Calculated properties

* Si vacancy near the interface of SiO2 on Si(001) under 1.5% biaxial tension, d = 2.1 Å into Si from interface 1, 4 bonded Si neighbours: HSE (remark: one site in one model; the defect moves or rebonds away from this site; includes a wider rearrangement of the stack; this method missed its lab check) E(+2/0) − E_V, with E_V of Si 0.13 eV, distance of the (+2/0) trap level below E_C of Si 0.74 eV, defect level (+2/0) above E_V of a-SiO2 3.64 eV, CTL (+2/0) depth below the a-SiO2 CBM 3.83 eV